tetragonal cerium bismuth nitride (Ce₂BiN) [P4/nmm, #129] by r2SCAN meta-GGA -> shear modulus G 29 GPa, modulus of elasticity 74 GPa
La3As2Te [P-3m1] by r2SCAN meta-GGA -> formation energy -1.90 eV/atom
cubic magnesium ruthenium silicide (MgRu₄Si₃) [Im3̄m, #229], (211) surface by r2SCAN meta-GGA -> surface energy 2.26 J m-2
monoclinic P2 Se6 Sr2 [P2₁/c, #14] by r2SCAN meta-GGA -> calculated lowest direct bandgap 2.61 eV
monoclinic lithium iron chromium oxide (Li₅Fe₅Cr₂O₁₂) [C2, #5] by r2SCAN+U (remark: without LO-TO splitting) -> top zone-centre optical mode 636 1/cm
tetragonal MoCr₄ intermetallic [I4/m, #87], double counting: fixed, kelvin: 600 by r2SCAN+DMFT at 600 K with a fixed double counting, paramagnetic -> DMFT gap in the paramagnetic phase 0.0 eV, DFT+DMFT mass enhancement factor 1.26, γ_DMFT per f.u. 10.2 mJ/(mol K²), maximum persistent local magnetic moment along one axis in the paramagnetic state (DMFT) 0.15 μB, maximum DMFT instantaneous local moment √⟨m_z²⟩ 1.95 μB
HoRhO₃ perovskite by r2SCAN meta-GGA -> volume per atom 11.3 Å3/atom
cubic ordered In₀.₇₅Al₀.₂₅Sb [P4̄3m, #215] by r2SCAN meta-GGA -> LTC in the direction of easiest heat flow at 300 K from the phonon Boltzmann equation at the r2SCAN level 12.79 W/m-K
Cr2SnSeO8 [Cmmm] by r2SCAN+U -> bulk modulus K 217 GPa
tetragonal Ag1 As1 Ga2 Se2 [I4̄m2, #119] by r2SCAN meta-GGA -> shear modulus G 24 GPa, modulus of elasticity 64 GPa
MnRuGe [C2/m] by r2SCAN+DMFT at 600 K with a fixed double counting, paramagnetic, with an assumed rate for phonons -> DMFT resistivity in the paramagnetic state at 600 K 144 μΩ cm, S(600 K) from paramagnetic DMFT 4 μV K⁻¹
monoclinic Fe1 Sb1 Te1 [P2₁/c, #14] by rev-vdW-DF2 -> formation energy -0.15 eV/atom
monoclinic calcium neodymium germanide (Ca₃Nd₂Ge₄) [P2₁/c, #14] by r2SCAN meta-GGA -> mass density 5.00 g/cm³, energy relative to competing phases -33 meV per atom
LiCd2InTe4 [I-42m] by an optimally tuned hybrid with spin-orbit coupling -> calculated Eg 2.14 eV
cubic barium nickel tungsten oxide (Ba₂NiWO₆) [Fm3̄m, #225] by r2SCAN+U -> mass density 7.70 g/cm³, energy relative to competing phases -31 meV per atom
orthorhombic B2 Si1 W2 [Cmmm, #65] by r2SCAN meta-GGA -> formation energy -0.14 eV/atom
D022 TaNi₃ by r2SCAN meta-GGA -> bulk modulus K 244 GPa
tetragonal ordered Mg₀.₅Cd₀.₅SnAs₂ [I4̄, #82] by r2SCAN+rVV10 -> mass density 5.06 g/cm³, energy relative to competing phases 0 meV per atom, atomisation energy per atom 3.08 eV/atom
Fe13Ge2 [C2/m] by r2SCAN meta-GGA -> shear modulus G 68 GPa, modulus of elasticity 179 GPa
rhombohedral bismuth iron gallium oxide (Bi₂FeGaO₆) [R3, #146], double counting: following, bands: pbesol, kelvin: 600, wavelength: 633 by PBEsol+DMFT at 600 K with no U on the anions -> paramagnetic-phase gap from DMFT optics 2.4 eV, DMFT reflectance at 633 nm 20 %, α_DMFT(λ = 633 nm) 0.0 per μm, photon energy at which an insulator's DMFT absorption coefficient reaches 5 μm⁻¹ 3.0 eV, solar absorptance αs of the 200 nm insulating film (DMFT) 8 %
monoclinic Br1 Cd1 S2 Sb1 [C2/m, #12] by a photodiode's simulation (drift-diffusion, with HSE06's gap and carriers and r2SCAN+rVV10's spectrum) (remark: for evenly absorbed light, since the calculation absorbs none) -> photodiode cut-off frequency 2.59 GHz, J_sat 3255.8 A/cm²
GaPO4 [I-4] by r2SCAN meta-GGA -> magnetic moment per atom 0.00 Bohr magnetons per atom
orthorhombic AcPd₂Sn₂ intermetallic [Fddd, #70] by r2SCAN meta-GGA -> volume per atom 24.5 Å3/atom
BIBO (BiB₃O₆) by strained cells' stresses (r2SCAN) -> longitudinal modulus CL as entered in AMSET 94 GPa